La4InS3 in Pm-3m was studied in GGA-PBEsol, where its V/N equals 27 Å^3/atom.